Simulation summary

Task: estimate the DFT (PBEsol) result for the neutral Ge self-interstitial in InNaGe [F-43m] (24-atom supercell).
Answer: density of states N(E) averaged over approximately E_F ± 0.4 eV 0.225 states/eV per atom

Q: What does DFT (PBEsol) give for a Ni-on-Zn substitution in Al5Zn2Ta [C2/m] (doped with 25% nickel)?
A: The density of states N(E) averaged over approximately E_F ± 0.4 eV is 0.368 states/eV per atom.

Q: What does hybrid DFT (HSE06) give for a S-on-Se substitution (site 1 of 3) in Sn5TeSe5 [P-1] (sublattice concentration 1/15) (remark: doubtful: the cells may differ in a second way, such as a distortion that only some of them made, so their differences needn't come from the stated change)?
A: The density of states N(E) averaged over approximately E_F ± 0.4 eV is 0.216 states/eV per atom.

Task: estimate the r2SCAN+SOC result for InAuTi4C2 [P-6m2].
Answer: density of states N(E) averaged over approximately E_F ± 0.4 eV 0.555 states/eV per atom

Task: estimate the HISS result for In4SbSe3 [I4/mmm].
Answer: density of states N(E) averaged over approximately E_F ± 0.4 eV 0.287 states/eV per atom

Q: What does hybrid DFT (HSE06) give for substitutional Bi in fcc platinum (sublattice concentration 1/27)?
A: The density of states N(E) averaged over approximately E_F ± 0.4 eV is 1.093 states/eV per atom.

Task: estimate the hybrid DFT (HSE06) result for a neutral Zr vacancy in Zr4Ru7Ge6 [Im-3m] (34-atom cell).
Answer: density of states N(E) averaged over approximately E_F ± 0.4 eV 0.438 states/eV per atom

Q: What does hybrid DFT (HSE06) give for a Fe-on-Al substitution (next to 9 Al and 3 Mo) in Al5Mo [R-3c] (doped with 3.33% iron)?
A: The density of states N(E) averaged over approximately E_F ± 0.4 eV is 0.150 states/eV per atom, the spin polarization near the Fermi level is -5.02 %, the total spin moment m_s of the cell is 2.926 Bohr magnetons and the largest on-site spin moment is 2.855 Bohr magnetons.